Computed values

DFT-r2SCAN predicts that a rhombohedral Mn-Bi compound Mn2Bi3(0001) slab (space group R-3c) (8.7 Å thick) has a mean distance to the nearest neighbour of 2.780 Å, a distance between the film's outermost nuclei of 8.302 Å and a shortest distance between two atoms of 2.718 Å.